{"compound": "breaking of the Sc-N bond in a cluster model of ScN, ScF2(H2O)-NHSc(OH)2(H2O), on reaction with H3PO4 in the aqueous phase", "system": "extra explicit waters: 3, etchant: 1 M, path: new group binds to the metal first", "method": "ωB97M-V/C-PCM//B3LYP-D4", "remark": "this method missed its lab check; the metal has fewer neighbors than in many solids, so may react far more easily than its film; the metal may hold too few waters; ωB97M-V's barriers on metals are below measured ones; forms with a further bridge, which can be much lower, were left out", "Gibbs energy of activation at 25 °C taken as the largest increase from the reactants or any preceding minimum on or off the reaction path [kJ mol⁻¹]": 66.4, "decadic logarithm of the Eyring–Polanyi rate per bond in s⁻¹ at 25 °C with etchant at 1 mol dm⁻³": 1.2}
{"compound": "(111) CaF2 surface", "system": "top Ca atom (originally bonded to 7 F) carrying 2 NMe2 (the surface has 2 F fewer), 1.52 nm² supercell", "method": "r²SCAN+rVV10", "remark": "a state may be metastable", "Bader charge on Ca [e]": 1.65, "Q_Bader(ligands, total) [e]": -1.57, "Δz of the Ca atom (positive outward) [Å]": 0.11, "shortest surface bond of the Ca atom [Å]": 2.34, "number of remaining Ca–surface bonds": 5}
{"compound": "amorphous In-Zn mixed oxide with a molar In-to-Zn ratio of 1:2", "system": "Zn atom (bonded to 4 O; 2.77 Å from the defect) at an O vacancy (charge +2; the missing O was bonded to 3 Zn; nearest metals Zn at 2.1 Å, Zn at 2.2 Å, Zn at 2.8 Å, Zn at 2.8 Å and Zn at 3.2 Å)", "method": "HSE06 on r²SCAN geometries", "remark": "such values missed their lab check; a learned potential made the glass", "QCC C_Q for Zn-67 [MHz]": 28.7}
{"compound": "single Zn atom on free-standing monolayer 1H-MoTe2 with a single Mo vacancy", "method": "rev-vdW-DF2 on r²SCAN+rVV10 geometries", "remark": "not checked against measurements; a trap on the path costs more to leave", "through-sheet diffusion barrier from where the atom lands [eV]": 0.19}